O_i point defect near the interface of a-HfO2 on a-In2O3 (3.0 Å from interface 2 in a-HfO2, coordinated by 3 Hf and 1 O in the 0 charge state and by 3 Hf in the -2 charge state) was studied in HSE (remark: one site in one model; a metastable level; this method missed its lab check), where its defect level (-1/-2) above E_V of a-In2O3 equals 1.37 eV, its separation between the amorphous In2O3 conduction-band edge and the -1/-2 trap level, E_C − E_t equals 0.67 eV, its defect level (-1/-2) above E_V of a-HfO2 equals 1.39 eV and its separation between the amorphous HfO2 conduction-band edge and the -1/-2 trap level, E_C − E_t equals 4.17 eV. A C atom (in C5H7O2, which has no bond to the surface; bonded to 3 H and C; one of 2 alike) of reacted acetylacetone (enol) (split into C5H7O2 (with no bond to the surface) and H (on N)) on β-Si3N4(10-10) with 4.5 NH2 and 4.5 NH per nm² (coverage 0.76 per nm²) was studied in PBEsol ΔSCF on r2SCAN+rVV10 geometries (remark: its lab check passed, but had no case like this; other products may be lower), where its C 1s BE (vs. E_vac of the adsorbate-free surface, one-point calibration to experiment) equals 289.21 eV.